[r2SCAN meta-GGA] trigonal CScTeY (P-3m1): atomic volume = 20.3 Å^3/atom
[r2SCAN meta-GGA] tetragonal Pt2Ru4TaW (I4/mmm): minimum optical phonon frequency ω_min at the Γ point (imaginary modes negative) = 34.44 cm^-1
[rev-vdW-DF2] rhombohedral ordered In0.5Al0.5As0.5Sb0.5 (R3m) (remark: doubtful: it includes the strain energy of another functional's geometry): ΔHf = -0.16 eV per atom
[DFT (PBEsol)] Y3PdAg2 (P-3m1) (remark: doubtful): in-plane Drude plasma frequency = 4.876 eV
[HSE06 hybrid DFT] orthorhombic ordered In0.8Al0.2P0.8As0.2 (Imm2) (remark: without LO-TO splitting): highest phonon wavenumber at q = 0 (without LO–TO splitting) = 400 cm^-1
[r²SCAN+rVV10] hexagonal germanium diselenide (P63mc) (remark: without LO-TO splitting): highest phonon wavenumber at q = 0 (without LO–TO splitting) = 301 cm^-1
[MACE-MPA-0 (machine-learned potential)] tetragonal GaIr2Zr (I4/mmm): second-order elastic constant C44 = 79.85 GPa, Poisson's ratio (Voigt–Reuss–Hill average) = 0.346, polycrystalline P-wave velocity = 4.771 km s⁻¹, aggregate shear-wave velocity VS = 2.317 km s⁻¹, elastic-constant Debye temperature TD = 307.4 K
[r2SCAN meta-GGA] hexagonal NW3 (P6322): length of lattice vector a = 5.077 Å, lattice constant c = 4.737 Å, D_calc = 17.77 g/cm³, average distance from each atom to its closest neighbor = 2.093 Å